LDA gives InAl3Sb2As2 (P1) (remark: doubtful: it includes the strain energy of another functional's geometry) a ΔE$_{mix}$ vs. Cm InAl$_3$Sb$_4$ and Cm InAl$_3$As$_4$ of 30.29 meV per atom.